Computed values

MgZnSi2As4 [I-4]
functional: r2SCANh
calculated least direct gap: 1.93 eV
density: 4.14 g/cm³
energy above competing phases: 13 meV/atom

rhombohedral perovskite BiAlO3, start: r²SCAN, carriers: electrons
functional: G0W0@r2SCAN
electron mass by G0W0, in the lightest direction: 0.48 mₑ
electron mass by G0W0, in the heaviest direction: 0.49 mₑ
density-of-states mass of the electrons by G0W0: 0.99 mₑ
assured density-of-states mass of the electrons by G0W0: 0.99 mₑ
complexity factor of the electrons by G0W0: 2.9
assured complexity factor of the electrons by G0W0: 2.9